First-principles data

trigonal Sc2Ge2Te5 [No. 164], -4.5% uniaxial strain along [1-100], other dimensions held | B3LYP | calculated band-gap energy: 1.13 eV
24R-SiC [No. 160], +1% biaxial strain in the (0001) plane | MEAM (force field) | E(ε) − E(0): 3.498 meV per atom | ⟨σ∥⟩ (tension positive): 5.347 GPa